r2SCAN gives Rb3CuF5 (space group #71) a mean atomic volume of 18.3 Å³ per atom.